r2SCAN+U shifted to the HSE06 gap predicts that AlTiO₃ (space group P1) has a refractive index at 589 nm (at 46° from c) of 2.02, a refractive index at 589 nm (at 39° from a) of 2.24 and a refractive index at 589 nm (at 3° from b) of 2.59.

r2SCAN shifted to the HSE06 gap predicts that NaAg₂RhF₆ (space group R-3) has a refractive index at 589 nm (across c) of 1.71 and a refractive index at 589 nm (along c) of 1.69.